DFT results

LDA gives Au substituting for Ga in HfCuGaAl (Pmmm) (1 in 8) a density of states within about 0.4 eV of the Fermi level of 0.408 states/eV per atom. HSE06 predicts that Rh substituting for Nb in cubic perovskite BaNbO3 (Pm-3m) (1 in 7) has a density of states within about 0.4 eV of the Fermi level of 0.154 states/eV per atom. HSE06 predicts that a neutral Hf vacancy defect (13-fold site) in Hf$_5$Bi$_4$ (I4/m) (27-atom cell) has a density of states within about 0.4 eV of the Fermi level of 0.693 states/eV per atom. OFR2 gives TaMn$_3$Ni$_{12}$ (P4/mmm) a density of states within about 0.4 eV of the Fermi level of 0.778 states/eV per atom, a spin polarisation near the Fermi level of 7.92 % and a largest spin moment on one atom of 3.466 μB. PBEsol gives a neutral Mn-on-Si antisite in MnPd5Si (P4/mmm) (28-atom cell) a density of states within about 0.4 eV of the Fermi level of 0.568 states/eV per atom, a spin polarisation near the Fermi level of 20.14 %, a net spin moment of the cell of 20.04 μB and a largest spin moment on one atom of 3.848 μB. PBEsol predicts that Pd$_{16}$AgAu (C2/m) has a density of states within about 0.4 eV of the Fermi level of 1.635 states/eV per atom and an energy of mixing from Pd8Au and Pd8Ag in the I4/mmm structure of -0.208 meV/atom. HSE12s predicts that a neutral N interstitial in Mg3Y3IrPt2 (P31m) (27-atom cell) has a density of states within about 0.4 eV of the Fermi level of 0.476 states/eV per atom. WC gives BaLa$_2$Zn$_3$ (P4/mmm) a density of states within about 0.4 eV of the Fermi level of 0.870 states/eV per atom.